compound	symmetry	system	functional	remark	result
MgO	Fm-3m	B on Mg's site next to Ga on Mg's site, charge +2, atom: Ga with 6 O at 1.98 to 2.10 Å, part of the defect	r2SCAN	-	ground-state Bader charge of Ga 1.92 e
zinc-blende GaP	F-43m	Zn on Ga's site next to a vacancy of P, charge 0	r2SCAN	the vacancy's electrons may be shared out unevenly	mean Bader charge on 3 Ga atoms at 4.7 Å from the defect centre 0.80 e; mean Bader charge on 2 P atoms at 5.0 Å from the defect centre -0.79 e
Ga on Ti's site in amorphous Ti35Al15N50	-	mean over sites	r2SCAN	a learned potential made the glass	Bader charge on the Ga atom 1.02 e; volume assigned to gallium by Bader partitioning of the charge density 12.4 Å3; Ga magnetic moment 0 μ_B; distance from Ga to its nearest neighbor 1.97 Å
Ni3Si	Pm-3m	Ga migration by the interstitial mechanism	r2SCAN	-	Bader charge on Ga in the most stable configuration 0.47 e; Ga magnetic moment in the lowest-energy configuration 0 μ_B; relaxation volume Ω_rel of the lowest-energy state 22.3 Å3; shortest Ga-Ni distance in the lowest-energy state 2.37 Å; shortest Ga-Si distance in the lowest-energy state 2.50 Å
bare GaN (10-10) substrate	-	surface Ga atom (bonded to 3 N, and to Cl of the adsorbate; 0.2 Å below the adsorbate-free surface's top heavy atom) beside intact adsorbed Cl2, coverage 1.01 per nm²	r2SCAN on r2SCAN+rVV10 geometries	at best metastable, as a reacted form is lower	ground-state Bader charge of Ga 1.60 e; net Bader charge of the core-ionized gallium atom, core-hole charge included 1.88 e
RuSi	Pm-3m, No. 221	vacancy-mediated gallium diffusion, on Si's site, paired with a vacancy of Si	r2SCAN	-	Bader charge on Ga in the most stable configuration 0.66 e; Ga magnetic moment in the lowest-energy configuration 0 μ_B; relaxation volume Ω_rel of the lowest-energy state -4.5 Å3; shortest Ga-Ru distance in the lowest-energy state 2.55 Å; shortest Ga-Si distance in the lowest-energy state 2.89 Å
Ga interstitial in a-Ni50Zr50	-	relaxed from the largest voids, mean over sites	r2SCAN	a learned potential made the glass	Bader charge of Ga at the saddle point of the lowest-barrier hop -0.68 e; volume enclosed by the zero-flux surfaces around Ga at the lowest-barrier hop's saddle point 18.2 Å3; magnetic moment of Ga at the easiest hop's saddle 0 μ_B; shortest interatomic distance to Ga at the saddle point of the minimum-barrier jump 2.30 Å
TiSi2	Cmcm, No. 63	Ga_Si defect, the lowest of the inequivalent sites	r2SCAN	-	Bader charge on Ga -0.20 e; local magnetic moment on Ga 0 μ_B; relaxation volume 2.1 Å3; minimum Ga-Si distance 2.53 Å; minimum Ga-Ti distance 2.70 Å
Ta2C	P-3m1, No. 164	Ga_i migration	r2SCAN	-	Bader charge on Ga in the most stable configuration -0.83 e; Ga magnetic moment in the lowest-energy configuration 0 μ_B; relaxation volume Ω_rel of the lowest-energy state 14.9 Å3; shortest Ga-Ta distance in the lowest-energy state 2.37 Å; shortest Ga-C distance in the lowest-energy state 2.49 Å
Ta4N5	I4/m, No. 87	Ga_i migration	r2SCAN	-	Bader charge on Ga at the saddle point 1.69 e; magnetic moment of Ga at the transition state 0 μ_B; relaxation volume ΔV_rel at the transition state 11.3 Å3; shortest Ga–N separation in the transition-state geometry 2.00 Å
monoclinic Ga2O3	-	(O_i–In_Ga) defect complex, charge -2, on the O site with 3 Ga at 1.84 to 1.94 Å and the Ga site with 6 O at 1.94 to 2.07 Å, atom: Ga with 5 O at 1.88 to 1.94 Å, 1.9 Å from the defect	r2SCAN	-	ground-state Bader charge of Ga 1.95 e; Ga Bader charge variation ΔQ with respect to the perfect lattice 0.04 e
V2N	P-31m, No. 162	Ga_V defect	r2SCAN	-	Bader charge on Ga 0.31 e; local magnetic moment on Ga 0 μ_B; relaxation volume 2.7 Å3; minimum Ga-N distance 2.12 Å; minimum Ga-V distance 2.63 Å